First-principles data

r2SCAN on r2SCAN+rVV10 geometries run on β-Si3N4(0001) surface with 6.0 NH2 and 6.0 NH groups per nm², surface N atom (bonded to H and 2 Si; donating an H bond to N; 1.5 Å below the surface's top heavy atom; one of 9 alike) finished: Bader charge of N (ground state) = -2.00 e, Bader charge of N (with the core hole, counting its charge) = -1.57 e
r2SCAN+rVV10 run on Ca/Hf co-doped rocksalt GaN with 12.5% Ca and 12.5% Hf on the cation sites, zero stress, one Ga36Ca6Hf6N48 special quasirandom structure (SQS) (remark: not checked against measurements) finished: lattice constant a = 4.443 Å
r2SCAN+rVV10 run on hydroxylated (001) face of monoclinic-phase HfO2 with bridge-bonded OH at an areal density of 7.6 nm⁻², band of the skeletal bend at OH bonded to two Hf (mixed with the antisymmetric Hf-O stretch of OH bonded to two Hf; bend of OH bonded to two Hf; one mode per cell) at the reacting site before the step O-H* + HfCl4 → O-HfCl3* + HCl, 1.1 nm² supercell (remark: such values missed their lab check in r2SCAN+rVV10; less sure, as it couples to atoms that were held) finished: harmonic wavenumber = 522 cm-1
HSE run on rutile SnO2 (P42/mnm), interstitial Zn, with the pure elements as reservoirs (remark: a lower state may be missing; not checked against measurements) finished: formation energy with Fermi level in mid gap = -0.97 eV, most stable charge with Fermi level in mid gap = 2 e, formation energy with Fermi level at valence band top (charge +2) = -3.84 eV
r²SCAN run on amorphous mixed oxide of indium, gallium and zinc in the atomic proportions 1:3:2, O atom (bonded to 3 Ga; 3.03 Å from the defect) at an O vacancy (charge 0; the missing O was bonded to 3 Ga; nearest metals Ga at 1.4 Å, Ga at 1.7 Å, Ga at 2.1 Å, Ga at 3.5 Å and Ga at 3.5 Å) (remark: such values missed their lab check; a learned potential made the glass) finished: quadrupole coupling C_Q of ¹⁷O = 3.83 MHz, field-gradient asymmetry η = 0.76
LAK + Boltzmann transport with a constant mean free path run on YAgPb (P-62m, no. 189), r2SCAN-relaxed structure (remark: not checked against measurements) finished: transverse orbital magnetoresistance Δρ/ρ (averaged over three axes, with field times mean free path at 100 T nm) = 4.0 %, transverse orbital magnetoresistance Δρ/ρ (averaged over three axes, with field times mean free path at 1000 T nm) = 120 %, longitudinal orbital magnetoresistance Δρ/ρ (averaged over three axes, with field times mean free path at 100 T nm) = 1.2 %, longitudinal orbital magnetoresistance Δρ/ρ (averaged over three axes, with field times mean free path at 1000 T nm) = 18 %
DD-PBE0 run on O_i in a-In-Ga-Zn-O (In:Ga:Zn = 3:1:1), at a site where it rests at charge 0 as a peroxide ion, with O bonded to In at 2.16 Å, In at 2.26 Å, In at 2.42 Å, and O bonded to In at 2.23 Å, In at 2.30 Å, In at 2.35 Å, Fermi level at the conduction band minimum, against ½O2 (remark: a learned potential made the glass; not checked against measurements, and a related check on crystals missed; one site in one model) finished: formation energy (charge 0) = 0.69 eV, formation energy (charge -2) = -0.82 eV
PBE0-D3(BJ)//ωB97X-D3(BJ) run on gas-phase ion-pair formation e⁻ + AlMe2(SiCl3) → AlMe2⁺ + SiCl3⁻ + e⁻ (remark: not checked against measurements) finished: thermochemical threshold energy at 0 K = 6.48 eV
GGA-PBEsol run on clean Ti-terminated TiN(111) surface with an adsorbed Ni_5 cluster, non-reacted adsorption configuration (remark: the same calculation in r2SCAN+rVV10 missed its lab check; includes a change of the slab's own moment; the slab's magnetism may be an artefact) finished: energy of the heaped or upright form less the flat-lying form = 1.91 eV
r2SCAN on r2SCAN+rVV10 geometries run on carbon-doped oxide (SiCOH) with one CH3 for every three Si (amorphous Si30C10O55H30 model), reaction Si-O + H2O → Si-OH + H-O of one molecule with one Si-O bond, lowest value found among bonds of this type (remark: barely checked against measurements; the glass is a bond-switching model; probably about 0.2 eV too low, to judge by coupled cluster on molecules) finished: transition-state energy (relative to the free gas and the empty glass) = 0.69 eV
r²SCAN run on Pd/Si-terminated Fe2P-type Pd2Si(0001) with a flat, clean surface, cut with its top layer 1.75 Å above the next (Pd/Si) layer, termination variant 2, primitive surface cell finished: relaxation of the top interlayer spacing (negative if it contracts) = -11.2 %
HSE06 on r2SCAN+rVV10 geometries run on layered hexagonal AlN doped with 16.7 cat% Lu, held flat, in-plane lattice fixed to that of wurtzite (0001) at +1% biaxial strain, one Al40Lu8N48 special quasirandom structure (remark: this method missed its lab check) finished: calculated band gap (counting any defect levels) = 3.3 eV
HSE run on zinc blende Ge0.5Si0.5, I_Ge (remark: a charge may not be stable) finished: transition level above valence band (+1/0) = 0.90 eV, transition level below conduction band (+1/0) = 0.20 eV, transition level above valence band (0/-1) = 1.02 eV, transition level below conduction band (0/-1) = 0.07 eV
ωB97M-V//ωB97X-D3(BJ) run on Fe(CO)3(N2)⁺ → Fe(CO)2(N2)⁺ + CO (gas phase) (remark: not checked against measurements; far from the other functionals; a ground state's spin is unsure) finished: dissociation energy at 0 K = 1.02 eV
HSE06 on r2SCAN geometries run on amorphous mixed oxide of indium, gallium and zinc in the atomic proportions 1:1:2, O atom (neighbours Ga at 1.85 Å (which has 3 O), Zn at 2.02 Å (4 O), In at 2.14 Å (5 O); 2.65 Å from the defect) at an O vacancy (charge +1; the missing O was bonded to 2 Ga and 1 Zn; nearest metals Ga at 1.7 Å, Ga at 2.2 Å, Ga at 3.1 Å, Zn at 3.3 Å and Zn at 3.4 Å) (remark: a learned potential made the glass; this form is never the stable one in HSE06) finished: net s spin on the atom (in its PAW sphere) = 0.006 electrons, net p spin on the atom (in its PAW sphere) = 0.032 electrons
HISS run on an O vacancy in amorphous InGaZnO4, mean over samples (remark: a learned potential made the glass; not checked against measurements) finished: transition level below conduction band (+2/0, between each charge's most stable site) = 0.10 eV
ωB97M-V//ωB97X-D3(BJ) run on gaseous Ru(CO)3, name: tricarbonylruthenium finished: Ru 4d share of the orbital emptied by vertical ionization = 78 %, Ru 5s share of the orbital emptied by vertical ionization = 10 %, C 2p share of the orbital emptied by vertical ionization = 5 %, root-mean-square radius of the orbital emptied by vertical ionization = 1.3 Å
transition-state theory on HSE06-D3(BJ)//r2SCAN+rVV10 run on Ge(100)-2×1:H, with a single H on every dimer atom, reaction Ge-H* + GeH4 → Ge-GeH3* + H2, supercell area 1.28 nm², p_gas = 10 Pa (remark: not checked against measurements; other bonds change too) finished: log10 of the rate constant of desorption of the gaseous product in s⁻¹ (250 °C) = 12.1
r2SCAN+rVV10 run on amorphous SiO2 surface bearing 4.1 OH groups per nm², reaction O-H* + Ru(EtCp)2 → O-Ru(EtCp)* + EtCpH (Ru(EtCp)2 = bis(ethylcyclopentadienyl)ruthenium) at a full inhibitor layer of (diethylamino)trimethylsilane (bound by SiMe3(NEt2) + H* → SiC3H9* + C4H11N; 2.8 per nm²), less one molecule per cell,, 1.45 nm² surface unit cell (remark: not checked against measurements; one patch of a glass that a learned potential made; the slab has a lower form) finished: transition-state energy (relative to the separated reactants) = 1.52 eV, activation barrier (from the adsorbed state) = 2.35 eV, reaction energy (from the separated reactants to the adsorbed products) = 0.74 eV, reaction energy (from the separated reactants to the separated products) = 1.99 eV
r²SCAN run on Nb (niobium metal) (Im-3m, no. 229), free-standing 0.99 nm diameter [111] nanowire, periodic cell of 12 atoms, current parallel to the wire, at 300 K (remark: not checked against measurements; the relaxation wasn't fully converged; magnetic here, unlike the bulk, perhaps spuriously; functionals differ widely on its moments) finished: ballistic conductance (Fermi level shifted by -0.2 eV) = 11.2 G₀, ballistic conductance (Fermi level shifted by -0.1 eV) = 9.88 G₀, ballistic conductance (Fermi level shifted by +0.1 eV) = 11.2 G₀, ballistic conductance (Fermi level shifted by +0.2 eV) = 11.0 G₀
ωB97X-D3(BJ) run on product complex of the gas-phase ligand exchange Cu(iPr-amd) + SiH2Cl2 → CuCl + SiH2ClN(C(CH3)(NCH(CH3)2))(CH(CH3)2), singlet; iPr-amd: N,N'-diisopropylacetamidinate finished: entropy at 298 K and 1 bar relative to the separated reactants = -187.4 J/(mol K), total Hirshfeld charge on the first reactant's atoms = 0.40 e
r²SCAN run on h-boron nitride (P63/mmc, no. 194), Al_B, at the experimental lattice parameters, charge state 0 (remark: such values missed their lab check) finished: initial-state N 1s binding-energy shift from the perfect crystal (mean over 3 atoms 1.7 Å from the defect's centre) = -1.27 eV, initial-state N 1s binding-energy shift from the perfect crystal (one atom 2.1 Å from the defect's centre) = 1.43 eV, initial-state N 1s binding-energy shift from the perfect crystal (mean over 2 atoms 3.0 Å from the defect's centre) = -0.11 eV, initial-state N 1s binding-energy shift from the perfect crystal (one atom 3.5 Å from the defect's centre) = 0.38 eV
r²SCAN run on Zr (zirconium) (P63/mmc, no. 194), interstitial B at the I2 stacking fault on (0001) (remark: not checked against measurements) finished: segregation energy (on the lowest site in the fault, negative if bound) = -0.282 eV
r²SCAN run on non-crystalline In-Zn oxide with In and Zn in a 5:1 molar ratio (remark: a learned potential made the glass) finished: share of In atoms with coordination number 4 = 3 %, share of In atoms with coordination number 5 = 44 %, share of In atoms with coordination number 6 = 52 %, share of In atoms with coordination number 7 = 0 %
r2SCAN-D4/SMD//B3LYP-D4 run on aqueous-phase reaction of HF plus H3O⁺ with the tin silicate model cluster Sn(OH)3–OSi(OH)3 that breaks the Sn–O bond, pathway with the new ligand coordinating to the metal first, 3 additional explicit waters, preformed etchant complex at 1 mol/L (remark: this method missed its lab check; the metal has fewer neighbors than in many solids, so may react far more easily than its film; the metal may hold too few waters; ωB97M-V's barriers on metals are below measured ones; forms with a further bridge, which can be much lower, were left out) finished: Gibbs energy barrier at 25 °C (largest rise from the reactants or any minimum reached first) = 66.2 kJ/mol, log10 of the Eyring rate per bond in s⁻¹ (25 °C, 1 mol/L of preassociated etchant) = 1.2
LAK ΔSCF on r2SCAN geometries run on monoclinic HfO2(001) between Ti3AlC(001) electrodes, Hf atom (bonded to 5 O at 2.03 to 2.35 Å and 1 Al at 3.03 Å; bonded to the added O; 2.6 Å into the monoclinic HfO2(001) from the electrode's outer plane) at interstitial O (2.1 Å into the monoclinic HfO2(001) from the electrode's outer plane) in a stack (remark: atoms' shifts narrowly missed their lab check; one small model of the interface; includes a wider rearrangement of the stack; the stack's own moments are left out; a final state screened by an electron from the metal, up to 1 eV under the poorly screened one; the oxide's binding energies are probably too high) finished: difference of the Hf 4f binding energy from that of gaseous HfF4 (the solid's counted from the Fermi level, and the gas's from the vacuum level) = -8.80 eV
ωB97X-D3(BJ) run on gaseous SeEtF⁺, doublet, cation of: ethylfluoroselenium finished: Se-C distance (center to ligand) = 1.907 Å, Se-F distance = 1.689 Å, C-Se-F angle = 98 degrees
rev-vdW-DF2//r2SCAN+rVV10 run on bare NiSi(010) surface, indexed in Pnma with b as the shortest axis, reaction [C6H5N]H* + HfCl4 → [C6H5N]HfCl3* + HCl at a full inhibitor layer of aniline (bound by aniline → C6H6N* + H*; 2.7 per nm²), 1.13 nm² surface unit cell (remark: not checked against measurements; from a constrained structure, not a true saddle; the slab has a lower form) finished: transition-state energy (relative to the separated reactants) = 1.01 eV, activation barrier (from the adsorbed state) = 1.99 eV
r2SCAN with half a core hole run on amorphous mixed oxide of indium, gallium and zinc in the atomic proportions 2:1:1, O atom (neighbours Ga at 1.88 Å (which has 5 O), In at 2.07 Å (6 O), In at 2.20 Å (6 O)), quenched, defect-free, sample ID 1, 1 eV broadening applied, energy calibrant: measured ZnO peak (remark: such values missed their lab check; a learned potential made the glass) finished: onset of the O K-edge absorption (where the cross-section reaches 0.25 Mb) = 531.35 eV, centroid of the O K-edge absorption (over 528 to 548 eV) = 538.66 eV, peak energy of the O K-edge absorption (1st of 4 peaks) = 533.9 eV, peak energy of the O K-edge absorption (2nd of 4 peaks) = 536.0 eV, peak energy of the O K-edge absorption (3rd of 4 peaks) = 540.8 eV, peak energy of the O K-edge absorption (4th of 4 peaks) = 542.5 eV
r2SCAN+rVV10//rev-vdW-DF2 run on P2* → 2 P* on Si-terminated IrSi(011) (b < a < c setting) (remark: not checked against measurements) finished: reaction energy (each species adsorbed separately) = 0.16 eV
HSE06//r2SCAN+rVV10 run on fluorinated w-ZnO(0001) (5.6 bridging F nm⁻²) after O → 2 F substitution at 5.5 O sites nm⁻², reaction O(surface) + 2 HF(g) → 2 F(surface) + H2O(g), surface unit cell of 1.08 nm² (remark: not checked against measurements; the polar slab has an unscreened field) finished: mean reaction energy (from zero up to this coverage) = -1.54 eV, mean reaction energy (from 3.7 per nm² up to this coverage) = -1.53 eV
RPBE ΔSCF on r2SCAN+rVV10 geometries run on bare Cu(111) surface, C atom (bonded to 3 H and In; one of 3 alike) of intact adsorbed InMe3, surface coverage 1.14 nm⁻² (remark: not checked against measurements; at best metastable, as a reacted form is lower) finished: core-level C 1s binding-energy shift (relative to C bonded to 3 H and In in gaseous InMe3, after adding the adsorbate-free surface's work function) = -2.04 eV